KLaI₄ (No. 123) / HSE06 / formation energy: -1.72 eV/atom
Au₃Ge (No. 44) / PET-OMat-S (machine-learned potential) / bulk modulus: 81 GPa
V₂SnPt₂Se₁₀ (No. 8) / rVV10 / calculated band gap: 0.00 eV
Hg₄Se₃S (No. 2) / rev-vdW-DF2 / onset of strong absorption (10 per μm): 1.949 eV / refractive index at 589 nm: 4.269 / extinction coefficient at 589 nm: 0.748 / refractive index at 193 nm: 0.974 / extinction coefficient at 193 nm: 1.717
FePt₂Pd₆ (No. 12), shear strain of +4.5% between the [001] and [010] directions / r²SCAN / net magnetic moment: 0.63 μB/atom
In₆N₄PAs (No. 156), at a pressure of 4 GPa / r²SCAN / lattice constant a: 3.692 Å / lattice constant c: 18.58 Å / density: 6.441 g/cm³ / mean distance to the nearest neighbour: 2.213 Å / shortest distance from N to its first shell of neighbours: 2.134 Å / longest distance from N to its first shell of neighbours: 2.216 Å
FeRuGa (No. 8) / optPBE-vdW (remark: not the ground state; doubtful: it includes the strain energy of another functional's geometry) / formation energy: -0.06 eV/atom
Ga₂NP (No. 8) / LDA / volume: 15.1 Å³/atom
gray As (R-3m), +1.5% uniaxial strain along [11-20] / MS-B86bl / calculated band gap: 0.00 eV; vs experimental value: unstrained As (amorphous): band gap 1.18 eV (300 K)
Mg₂ZnAs₂ (No. 72), -1.5% axial strain in the [001] direction / r²SCAN / energy relative to the unstrained cell: 0.612 meV/atom / uniaxial stress, positive in tension: -0.675 GPa
Ga2BN3 (Imm2), at 7.5 GPa / GAM / lowest optical phonon at the zone centre (negative if imaginary): 156.7 cm⁻¹
Ti₆NiAl (No. 200), biaxial ε∥ = -0.5%, (001) plane / HSE06 / calculated band gap: 0.00 eV
Fe₂CrCSn (No. 123), biaxial ε∥ = +1%, (001) plane / HSE06 / net magnetic moment: 1.40 μB/atom
wurtzite ZnTe (No. 186), -1% axial strain in the [112̄0] direction / Stillinger-Weber (force field) / energy relative to the unstrained cell: 0.483 meV/atom / uniaxial stress, positive in tension: -0.544 GPa
NpCuPO (No. 129) / r²SCAN / density of states within about 0.2 eV of the Fermi level: 0.419 states/eV per atom / spin polarisation near the Fermi level: 89.03 % / largest spin moment on one atom: 3.156 μB
LiLuNiPb (No. 216), biaxial ε∥ = +1%, (001) plane / MACE-MPA-0+D3(BJ) (machine-learned potential) / energy relative to the unstrained cell: 1.828 meV/atom / mean in-plane stress, positive in tension: 1.726 GPa
LaTaN₂O (No. 14) / PBEsol (remark: doubtful) / hole mass (harmonic mean over directions): 3.649 m_e
Co4PtNi3 (C2/m), -1.5% biaxial strain in the (100) plane / r²SCAN / density of states within about 0.2 eV of the Fermi level: 1.025 states/eV per atom / spin polarisation near the Fermi level: -70.50 % / largest spin moment on one atom: 1.943 μB
ReF₆ (No. 148), at a pressure of 2 GPa / r²SCAN+D3(BJ) / volume: 12.6 Å³/atom
Sb₃InTe₆ (No. 166), R3̄m ordering, 17% unlike pairs / N12 (remark: doubtful: it includes the strain energy of another functional's geometry) / formation energy: -0.13 eV/atom
Ta₂Ni₃ (No. 129) / SevenNet-l3i5 (machine-learned potential) / volume: 13.6 Å³/atom
RhRu₄Ni₃ (No. 10) / PBEsol / elastic Debye temperature: 519.2 K
BiTlSeTe (No. 187) / r²SCAN / hole mass (harmonic mean over directions): 0.205 m_e / shear modulus (Hill average): 17.27 GPa / Young's modulus (Hill average): 44.59 GPa / elastic constant C11: 58.58 GPa / elastic constant C12: 26.02 GPa
BiGa₂AlN₄ (No. 39) / MACE-MPA-0 (machine-learned potential) / transverse speed of sound in a polycrystal: 2.705 km/s / elastic Debye temperature: 381.7 K
Mg₆TeSe₅ (No. 12) / PBEsol / bulk modulus: 61 GPa
Hf₅RhNi₄ (No. 123) / PBEsol / density of states within about 0.2 eV of the Fermi level: 0.866 states/eV per atom
LuNi₂TaO₆ (No. 146) / PBEsol / lowest optical phonon at the zone centre (negative if imaginary): 128.6 cm⁻¹
Mn5Fe3 (Cmmm) / r²SCAN (remark: doubtful) / shear modulus (Hill average): 55.88 GPa / Young's modulus (Hill average): 143.6 GPa / Poisson's ratio (Hill average): 0.284 / longitudinal speed of sound in a polycrystal: 5.316 km/s / transverse speed of sound in a polycrystal: 2.917 km/s / elastic Debye temperature: 401.9 K
Au12Pb3Sb (Fmm2) / r²SCAN / density of states within about 0.4 eV of the Fermi level: 0.291 states/eV per atom
Pt2In3 (P-3m1), -3% uniaxial strain along [11-20] / PBEsol / density of states within about 0.2 eV of the Fermi level: 0.242 states/eV per atom / uniaxial stress, positive in tension: -2.856 GPa
AlScGe₂O₇ (No. 5) / PBEsol / transverse speed of sound in a polycrystal: 3.286 km/s / elastic Debye temperature: 490.4 K
Li₃GaN₂ (No. 206), biaxial ε∥ = -1%, (110) plane / PBEsol / hole mass (harmonic mean over directions): 0.715 m_e / energy relative to the unstrained cell: 1.449 meV/atom / mean in-plane stress, positive in tension: -2.599 GPa